## ZrO2(-111) (monoclinic, clean surface), Si atom (bonded to 3 H and Si, and to O of the surface) of intact adsorbed Si2H6, 0.75 nm⁻² coverage
r²SCAN+rVV10 results
remark: at best metastable, as a reacted form is lower
shortest Si–H bond length: 1.49 Å
d_max(Si–H): 1.64 Å
internuclear distance of the silicon-silicon bond: 2.40 Å
Si–O bond length to the surface: 1.72 Å
vertical distance above the highest heavy atom of the adsorbate-free surface: 1.2 Å